Calculated properties

HfCl4 adsorbed on the clean m-ZrO2(-111) surface, coverage 0.75 per nm², intact by r2SCAN+rVV10 (remark: partly dissociated, with a bond stretched by over 18%) → length of the shortest adsorbate-to-surface Cl-Zr bond 2.75 Å, length of the shortest adsorbate-to-surface Hf-O bond 1.99 Å, maximum adsorption-induced Hf–Cl bond length change 0.443 Å